With r²SCAN ΔSCF on r²SCAN+rVV10 geometries, we obtain for a B atom (in B2H6; bonded to 4 H) of reacted B2H6 (rearranged) on wurtzite ZnO(10-10) fluorinated to 11.9 F/nm² (0.75 nm⁻² coverage) (remark: its lab check passed, but had no case like this; the surface is metastable, as it has a lower form; other products may be lower) a core-level B 1s binding energy (from the vacuum level of the adsorbate-free surface, calibrated to one measured line) of 194.85 eV.